Calculated properties

Calculations on trigonal Mo4W3Nb2 (P-3m1) with r2SCAN+SOC (remark: doubtful: it includes the strain energy of another functional's geometry) yield a formation energy of -0.09 eV per atom. With PBEsol, we obtain for rhombohedral PbSi4C5 (R3m) a formation energy of 0.24 eV per atom. With r2SCAN+rVV10, we obtain for tetragonal AlMoW4 (P4/mmm) a formation energy of 0.10 eV per atom. With r²SCAN, we obtain for Ta4CoP (I422) a formation energy of -0.59 eV per atom. Calculations on tetragonal Al3Ir4Mo (P4/mmm) with LDA yield a formation energy of -0.62 eV per atom. Calculations on triclinic CdZn3As4P4 (P1) with r2SCAN+rVV10 yield a formation energy of -0.15 eV per atom. With PBEsol, we obtain for rhombohedral Cd3Ba2Ge (R-3m) a formation energy of -0.36 eV per atom. Calculations on Ca4SnN4 (P-1) with r2SCAN+rVV10 yield a formation energy of -0.95 eV per atom. Calculations on orthorhombic AuC2N3 (Cmcm) with r2SCAN+D3(BJ) (remark: doubtful) yield a formation energy of 0.36 eV per atom. Calculations on rhombohedral Ag3Li3Sb2O8 (R3) with AM05 yield a formation energy of -1.01 eV per atom. Calculations on monoclinic TiGeSi (C2/c) with r²SCAN yield a formation energy of -0.44 eV per atom. With PBEsol, we obtain for rhombohedral CdLiSeI (R3m) a formation energy of -0.93 eV per atom. Calculations on rhombohedral Sn2HgPb2S5 (R-3m) with LDA yield a formation energy of -0.47 eV per atom. With MS-PBEl, we obtain for monoclinic Y4CSeS2 (P2/m) a formation energy of -1.66 eV per atom. Calculations on monoclinic Ba3SiSe3SO (Cm) with WC (remark: doubtful: it includes the strain energy of another functional's geometry) yield a formation energy of -1.84 eV per atom. With r²SCAN, we obtain for monoclinic FeRbTe2 (C2/c) a formation energy of -0.66 eV per atom.